Calculations on Sr₃GeO [Pnma] with HSE06 yield a theoretical band gap of 0.76 eV.
With r2SCAN+rVV10, we obtain for double perovskite TaInBa₂O₆ a density of 7.79 g/cm³, an energy above competing phases of -78 meV/atom and a cohesive energy of 6.28 eV/atom.